H2O(ad) → OH(ad) + H(ad) on Cp/Rh(111) (Cp precoverage 1.9 × 10¹⁴ cm⁻²), lateral cell area: 1.57 nm² / rev-vdW-DF2 (remark: this method missed its lab check on clean surfaces' barriers; it binds differently on the clean surface; the clean surface's cell may differ in width) / energy of the transition state less that on the clean surface, both relative to the gas: -0.08 eV
dissociation of adsorbed SiHCl3 into adsorbed SiHCl2 and Cl on O-covered, Si-terminated tetragonal WSi2(112) (12.9 O nm⁻²), lateral cell area: 1.24 nm² / optB88-vdW//rev-vdW-DF2 (remark: the same calculation in rev-vdW-DF2 missed its lab check on clean surfaces' barriers; the surface itself rearranges; may include a further rebuilding of the surface; the barrier may be too low, as DFT didn't follow the whole path; it binds differently on the clean surface) / energy of the transition state less that on the clean surface, both relative to the gas: 0.60 eV
reaction SiCl4* → SiCl3* + Cl* on Si-terminated PtSi(011) (axes b < a < c) precovered with 3.8 PF3 per nm², lateral cell area: 1.58 nm² / optB88-vdW//rev-vdW-DF2 (remark: the same calculation in rev-vdW-DF2 missed its lab check on clean surfaces' barriers; the layer has a lower arrangement that the search missed; the barrier may be too high, as the path starts above the reactants' lowest state; the surface itself rearranges; the layer rearranges into a higher form than its reference, and a lower one may exist; it binds differently on the clean surface) / energy of the transition state less that on the clean surface, both relative to the gas: 0.47 eV
reaction NiCp(NO)* → Ni(NO)* + (Cp)* on Si-terminated NiSi2(111) precovered with 7.8 Cl per nm², lateral cell area: 1.15 nm² / RPBE//rev-vdW-DF2 (remark: the surface itself rearranges; the layer rearranges into a higher form than its reference, and a lower one may exist; the clean surface was searched harder than the layer; only an estimate, as no saddle converged; it binds differently on the clean surface) / energy of the transition state less that on the clean surface, both relative to the gas: 3.16 eV